Computed values

According to PBE, Li4ICl3 [Pm-3m] (remark: doubtful: the cell and its end members may not have kept one structure) has a mixing enthalpy with respect to Fm-3m LiCl and Fm-3m LiI of 65.41 meV atom⁻¹.